{"formula": "gas-phase reaction Ir(hfac)(CO)2 → Ir(CO)2 + hfac", "case": "hfac: hexafluoroacetylacetonate", "xc": "r²SCAN-D4//PBE0-D3(BJ)", "remark": "not checked against measurements; spin-orbit coupling is treated only roughly", "reaction enthalpy Δ_rH at T = 298 K [kJ mol⁻¹]": 464.0}
{"formula": "(001) SrTiO3/SrZrO3 perovskite SL", "case": "layers alternately 1 and 1 cation planes thick, stress-free, Pc space group", "xc": "HSE06 on r²SCAN+rVV10 geometries", "remark": "not checked against measurements", "computed energy gap [eV]": 4.12}
{"formula": "N on O's site in amorphous In-Ga-Zn oxide (In:Ga:Zn = 4:1:1)", "case": "at an O site originally bonded to Ga at 2.07 Å, In at 2.18 Å, In at 2.19 Å, In at 2.20 Å", "xc": "DFT-r2SCAN", "remark": "a learned potential made the glass; not checked against measurements, and a related check on crystals missed; one site in one model", "(+/-) CTL above the VBM [eV]": 0.79}
{"formula": "Al-substituted Pbca HfO2 (antipolar orthorhombic), Al/(all cations) = 6.25%, compensating O vacancy site fraction = 1.56%", "case": "epitaxially strained to the (001) plane of the polar phase at -3% biaxial strain, in its own lowest-energy orientation, single Hf30Al2O63 SQS", "xc": "DFT-r2SCAN", "remark": "not checked against measurements", "shortest axis of the pseudocubic unit cell [Å]": 4.860, "intermediate axis length of the pseudocubic unit cell [Å]": 5.086, "long-axis lattice parameter of the pseudocubic cell [Å]": 5.241}